Computed values

1. rhombohedral HfSeI<sub>2</sub> (R3m, no. 160): DFT (LDA) (remark: doubtful: it relaxed to a cell whose proportions differ from the given one's by over 8%) formation energy -0.75 eV/atom
2. K2TiN2 (P-3m1): hybrid DFT (HSE06) formation energy -0.35 eV/atom